Computed values

[GGA-PBEsol] Na3AlCSe (Ima2), -2% biaxial strain in the (001) plane: electron band mass = 0.17 m_0
[PET-MAD-S 1.6 (machine-learned potential)] PtCoOSe (R3m, No. 160) (remark: without LO-TO splitting): highest phonon wavenumber at q = 0 (without LO–TO splitting) = 623 cm-1